First-principles data

r2SCAN meta-GGA run on WNbC₂ (space group Imm2, No. 44) finished: density = 11.38 g/cm³, mean distance to the nearest neighbour = 2.197 Å, mean distance from W to its 6 nearest neighbours = 2.224 Å, mean distance from Nb to its 6 nearest neighbours = 2.248 Å
HSE06+D3 run on Al₄GaInSe₆ (space group Cm, No. 8) finished: density = 4.015 g/cm³, mean distance to the nearest neighbour = 2.449 Å, lattice constant a = 17.52 Å, lattice constant b = 3.770 Å, lattice constant c = 9.978 Å, β of the conventional cell = 105.9 °
r2SCAN meta-GGA run on ZnGeSbP (space group I2₁2₁2₁, No. 24) finished: density = 5.043 g/cm³, mean distance to the nearest neighbour = 2.448 Å, lattice constant a = 5.726 Å, lattice constant b = 5.805 Å, lattice constant c = 11.52 Å, mean distance from P to its 4 nearest neighbours = 2.401 Å
r2SCAN+D3(BJ) run on Ti3TaS2Te5Se (space group Pm) finished: density = 6.122 g/cm³, mean distance to the nearest neighbour = 2.569 Å, lattice constant a = 8.936 Å, lattice constant b = 3.599 Å, lattice constant c = 9.334 Å, β of the conventional cell = 92.89 °
r2SCAN+D3(BJ) run on Nb₂Hf₂Se₃STe₄ (space group P1, No. 1) finished: density = 7.083 g/cm³, mean distance to the nearest neighbour = 2.640 Å, lattice constant a = 7.371 Å, lattice constant b = 7.401 Å, lattice constant c = 7.429 Å, mean distance from Se to its 3 nearest neighbours = 2.625 Å
r2SCAN meta-GGA run on Ru₆WMoGe₈ (space group R3, No. 146) finished: density = 10.44 g/cm³, mean distance to the nearest neighbour = 2.452 Å, lattice constant a = 6.917 Å, lattice constant c = 16.90 Å, mean distance from W to its 13 nearest neighbours = 2.784 Å, mean distance from Mo to its 13 nearest neighbours = 2.809 Å
r2SCAN meta-GGA run on AgScSrSSe₂ (space group Cmcm, No. 63) finished: density = 5.154 g/cm³, mean distance to the nearest neighbour = 2.646 Å, lattice constant a = 4.055 Å, lattice constant b = 13.47 Å, lattice constant c = 10.16 Å, mean distance from Sc to its 6 nearest neighbours = 2.779 Å
r2SCAN meta-GGA run on In₂ZnPdIr₂TiHf₂ (space group Amm2, No. 38) finished: density = 12.59 g/cm³, mean distance to the nearest neighbour = 2.667 Å, lattice constant a = 3.170 Å, lattice constant b = 12.98 Å, lattice constant c = 7.637 Å, mean distance from Ti to its 13 nearest neighbours = 2.976 Å
r2SCAN meta-GGA run on HfTiO4 (space group I41md) finished: density = 7.032 g/cm³, mean distance to the nearest neighbour = 1.972 Å, lattice constant a = 6.667 Å, lattice constant c = 6.171 Å, mean distance from Ti to its 6 nearest neighbours = 1.981 Å; vs measured: HfTiO4 (Pbcn): density 7.21 g/cm³
r2SCAN meta-GGA run on AgSi₂Bi₃ (space group Cc, No. 9) finished: density = 6.893 g/cm³, mean distance to the nearest neighbour = 2.701 Å, lattice constant a = 7.693 Å, lattice constant b = 13.57 Å, lattice constant c = 7.659 Å, β of the conventional cell = 107.6 °
r2SCAN meta-GGA run on Zr₈Si (space group I4/mmm, No. 139) finished: density = 6.430 g/cm³, mean distance to the nearest neighbour = 3.046 Å, lattice constant a = 9.581 Å, lattice constant c = 4.264 Å, mean distance from Zr to its 12 nearest neighbours = 3.146 Å
DFT (PBEsol) run on Cu₂Mg₂Sc (space group P1̄, No. 2) finished: density = 4.055 g/cm³, mean distance to the nearest neighbour = 2.578 Å